formula & case & functional & remark & result \\
\hline
amorphous InGaZnO4 & O atom (bonded to 1 In, 1 Ga and 1 Zn; to 1 In, 2 Ga and 1 Zn without the defect; 3.63 Å from the defect) at interstitial H (charge +1; as a hydroxyl; nearest metals Zn at 2.5 Å, Ga at 2.5 Å, In at 2.6 Å, Zn at 2.6 Å and In at 2.9 Å) & r2SCAN meta-GGA & such values missed their lab check; a learned potential made the glass; includes a lasting rearrangement of the glass & ¹⁷O C_Q -3.09 MHz; η (EFG) 0.19 \\
methyl-functionalized amorphous SiO$_{2}$ (model of SiOCH) with 2.8 Si-CH$_{3}$/nm² and 1.4 OH/nm² & tricarbonyl(1,3-cyclohexadiene)ruthenium adsorbed on a full inhibitor layer of bis(dimethylamino)dimethylsilane (bound by SiMe2(NMe2)2 + H* → SiC4H12N* + C2H7N; 0.7 per nm²), surface cell area 1.45 nm² & HSE06-D3(BJ)//r²SCAN+rVV10 & not checked against measurements; one patch of a glass that a learned potential made; the slab may have a lower form & energy of molecular adsorption, with negative values meaning bound -0.70 eV \\